Simulation summary

With r2SCAN ΔSCF on r2SCAN+rVV10 geometries, we obtain for a Si atom (bonded to N and 3 C) of intact adsorbed SiMe3(NMe2) on fluorinated wurtzite ZnO(10$\bar{1}$0) with 11.9 F per nm² (coverage 0.75 per nm²) (remark: its lab check passed, but had no case like this; the surface is metastable, as it has a lower form; a bond of the surface opens) a core-level Si 2p3/2 binding energy (from the vacuum level of the adsorbate-free surface, calibrated to one measured line) of 107.31 eV.

With r2SCAN ΔSCF on r2SCAN+rVV10 geometries, we obtain for a Si atom (in a molecule with no bond to the surface; bonded to 2 H and 2 N) of intact adsorbed SiH2(NEt2)2 on hydroxylated α-Al2O3(0001), with 15.3 bridging OH per nm² (coverage 0.73 per nm²) (remark: its lab check passed, but had no case like this) a core-level Si 2p3/2 binding energy (from the vacuum level of the adsorbate-free surface, calibrated to one measured line) of 105.34 eV.

Calculations on a surface Si atom (bonded to 3 C, and to C of the adsorbate; 0.1 Å above the adsorbate-free surface's top heavy atom) beside reacted SiMe3(NMe2) (split into C4H12NSi (on C and Si) and CH3 (on Si)) on adsorbate-free 4H-SiC(11$\bar{2}$0) surface (coverage 0.93 per nm²) with HSE06 ΔSCF on r2SCAN+rVV10 geometries (remark: its lab check passed, but had no case like this; other products may be lower) yield a core-level Si 2p3/2 binding energy (from the vacuum level of the adsorbate-free surface, calibrated to one measured line) of 105.41 eV and a core-level Si 2p3/2 binding-energy shift (relative to the substrate's own line) of -0.16 eV.

With PBEsol ΔSCF on r2SCAN+rVV10 geometries, we obtain for a Si atom (in ClH2OSi; bonded to H, O and Cl, and to O of the surface) of the adsorbed product of the step O-SiHCl2* + H2O → O-SiHCl(OH)* + HCl (earlier: SiHCl3 binds at O-H and loses Cl as HCl) on non-crystalline InGaZnO$_4$ carrying 6.9 OH per nm² of surface (coverage 0.86 per nm²) (remark: its lab check passed, but had no case like this; one small patch, and a learned potential made the glass; the surface is metastable, as it has a lower form; the product may have lower forms) a core-level Si 2p3/2 binding energy (from the vacuum level of the adsorbate-free surface, calibrated to one measured line) of 106.65 eV.

Calculations on a Si atom (in CH3Cl2Si; bonded to C and 2 Cl, and to Ti of the surface) of reacted SiMeCl3 (split into CH3Cl2Si (on Ti) and Cl (on Ti)) on bare TiN(100) (coverage 0.86 per nm²) with r2SCAN ΔSCF on r2SCAN+rVV10 geometries (remark: its lab check passed, but had no case like this; other products may be lower) yield a core-level Si 2p3/2 binding energy (from the Fermi level, calibrated to one measured line) of 101.22 eV.

Calculations on a surface Si atom (bonded to 2 Si and Ge, and to C of the adsorbate; 0.7 Å below the adsorbate-free surface's top heavy atom) beside reacted Mo(CO)6 (split into C5MoO5 (on Ge and Si) and CO (on Si)) on clean Si$_{0.5}$Ge$_{0.5}$(100)-p(2×2) with buckled dimers (coverage 0.82 per nm²) with PBEsol ΔSCF on r2SCAN+rVV10 geometries (remark: its lab check passed, but had no case like this; one random arrangement of the alloy; other products may be lower) yield a core-level Si 2p3/2 binding energy (from the vacuum level of the adsorbate-free surface, calibrated to one measured line) of 104.89 eV and a core-level Si 2p3/2 binding-energy shift (relative to the substrate's own line) of 0.60 eV.

Calculations on a Si atom (bonded to 3 O and C) of intact adsorbed SiPh(OMe)3 on bare Mo(110) slab (coverage 0.65 per nm²) with RPBE ΔSCF on r2SCAN+rVV10 geometries (remark: its lab check passed, but had no case like this) yield a core-level Si 2p3/2 binding energy (from the Fermi level, calibrated to one measured line) of 102.40 eV.

Calculations on a surface Si atom (bonded to 3 Si, and to W of the adsorbate; 0.2 Å below the adsorbate-free surface's top heavy atom; one of 2 alike) beside reacted WCl5 (split into Cl3W (on Si) and 2 × Cl (on Si)) on bare Si(100), with buckled dimers (p(2×2)) (coverage 0.85 per nm²) with PBEsol ΔSCF on r2SCAN+rVV10 geometries (remark: its lab check passed, but had no case like this; other products may be lower) yield a core-level Si 2p3/2 binding energy (from the vacuum level of the adsorbate-free surface, calibrated to one measured line) of 104.32 eV and a core-level Si 2p3/2 binding-energy shift (relative to the substrate's own line) of -0.02 eV.